Computed values

When a (110) thin film of silicon disulfide (SiS₂) (roughly 10 angstroms thick) is calculated with GGA-PBE, the lattice constant a is 7.991 Å, the b-axis length is 8.715 Å, the average nearest-neighbor distance is 2.096 Å and the thickness t measured between outermost atomic centres is 9.818 Å.
In experiments on AlAs (zincblende, F-43m), the density is 3.76 g/cm³ (calculated from lattice parameter). We ran GGA-PBE on AlAs in C2/m and found that its lattice constant a is 7.041 Å, its b-axis length is 4.068 Å, its unit-cell edge length c is 7.226 Å, its ρ_calc is 3.457 g cm⁻³, its average nearest-neighbor distance is 2.499 Å and its average bond length from As to its 4 closest atoms is 2.500 Å.
We ran PBE+D3(BJ) on BiSbTe₃ in R3m, #160 and found that its lattice constant a is 4.329 Å and its unit-cell edge length c is 30.02 Å.
When the point defect B(C) in HfNbCN in R3m, #160 (1 of 7 replaced) is calculated with r²SCAN, the lattice constant a is 3.192 Å, the unit-cell edge length c is 15.76 Å, the average nearest-neighbor distance at the 6-coordinate dopant site is 2.255 Å and the volume change per atom is 0.640 %.
When ZnTiAs2S8 in C2 is calculated with r2SCAN+D3(BJ), the lattice constant a is 10.93 Å, the b-axis length is 8.038 Å, the unit-cell edge length c is 6.100 Å, the ρ_calc is 3.220 g cm⁻³, the average nearest-neighbor distance is 2.197 Å and the conventional unit cell angle β is 90.85 deg.
We ran PBE+D3(BJ) on TaWS₂Se₂ in Cm, #8 and found that its lattice constant a is 25.27 Å, its b-axis length is 3.293 Å, its unit-cell edge length c is 5.708 Å, its ρ_calc is 8.420 g cm⁻³, its average nearest-neighbor distance is 2.469 Å and its conventional unit cell angle β is 103.0 deg.
Experiment gives GdCd (Pm-3m) a = 3.748 Å (CsCl type, 298 K). When CsCl-type GdCd is calculated with GGA-PBEsol, the lattice constant a is 3.712 Å, the ρ_calc is 8.755 g cm⁻³, the average nearest-neighbor distance is 3.215 Å and the minimum interatomic distance is 3.215 Å.
We ran PBE+D3(BJ) on BiSb₇Te₁₂ in R3m, #160 and found that its lattice constant a is 8.556 Å, its unit-cell edge length c is 29.77 Å, its ρ_calc is 6.842 g cm⁻³, its average nearest-neighbor distance is 3.024 Å and its average spacing between neighboring layers is 9.924 Å.
When the point defect Al(Si) (site 3 of 6) in GeSi₁₁ in P4̄m2, #115 (with 4.55% aluminum) is calculated with GGA-PBE, the lattice constant a is 3.883 Å, the unit-cell edge length c is 16.63 Å, the average nearest-neighbor distance at the 4-coordinate dopant site is 2.451 Å and the volume change per atom is 1.117 %.
We ran GGA-PBE on S substituting for Bi in YLuAsBi in R3m (25% S) and found that its lattice constant a is 4.179 Å, its unit-cell edge length c is 20.68 Å, its average nearest-neighbor distance at the 6-coordinate dopant site is 2.987 Å and its volume change per atom is -4.174 %.
When GeBi₃SbSe₇ in P3m1, #156 is calculated with r2SCAN+rVV10, the lattice constant a is 4.089 Å and the unit-cell edge length c is 22.73 Å.
When the point defect Si(Ga) (next to 4 Bi) in Ga₅P₂Bi₃ in Imm2, #44 (with 20% silicon) is calculated with GGA-PBE, the lattice constant a is 4.337 Å, the b-axis length is 21.65 Å, the unit-cell edge length c is 5.960 Å, the average nearest-neighbor distance at the 4-coordinate dopant site is 2.722 Å and the volume change per atom is 0.657 %.
We ran GGA-PBEsol on WMo₃ in R3̄m, #166 and found that its lattice constant a is 8.871 Å, its unit-cell edge length c is 2.720 Å, its ρ_calc is 12.68 g cm⁻³, its average nearest-neighbor distance is 2.717 Å and its minimum interatomic distance is 2.717 Å.
When the point defect Ga(Ti) in titanium dioxide-II (with 25% gallium) is calculated with r²SCAN, the lattice constant a is 4.517 Å, the b-axis length is 5.589 Å, the unit-cell edge length c is 4.920 Å, the average nearest-neighbor distance at the 6-coordinate dopant site is 1.983 Å and the volume change per atom is 0.779 %.
We ran DFT-LDA on the point defect Mg(Sc) in ScZnAlO₄ in R3m, #160 (1 of 4 replaced) and found that its lattice constant a is 3.167 Å, its unit-cell edge length c is 25.15 Å, its average nearest-neighbor distance at the 6-coordinate dopant site is 2.101 Å and its volume change per atom is -0.890 %.
We ran PBE+D3(BJ) on Ga2TeSe in P3m1 and found that its lattice constant a is 3.943 Å and its unit-cell edge length c is 16.15 Å.